DFT results

Within r2SCAN, orthorhombic Mo2IrPd (Pmm2) is found to have a product of resistivity and electron mean free path along the least favourable axis of 12.1 ×10⁻¹⁶ Ω m².